DFT-r2SCAN gives substitutional phosphorus on the antimony site in trigonal BaLaPd2Sb2 in No. 164 (1 out of 8) (remark: doubtful) a density of states within about 0.4 eV of the Fermi level of 0.376 states/eV per atom.
DFT-HSE06 predicts that tetragonal ordered ScSe0.8S0.2 in No. 87 has a density of states within about 0.4 eV of the Fermi level of 0.329 states/eV per atom.